DFT results

With r2SCAN with semicore states, we obtain for a Zn atom (bonded to 4 O at 1.86 to 2.12 Å) in a-Ga-Zn-O (cation ratio Ga:Zn = 1:1) (pristine, quenched model 4) (remark: such values missed their lab check; a learned potential made the glass) a zinc-67 quadrupolar coupling C_Q of -28.6 MHz.

Calculations on a Zn atom (bonded to 4 O at 1.97 to 2.07 Å) in a-In-Zn-O (cation ratio In:Zn = 1:2) (pristine, quenched model 4) with r2SCAN with semicore states (remark: such values missed their lab check; a learned potential made the glass) yield a zinc-67 quadrupolar coupling C_Q of 26.6 MHz.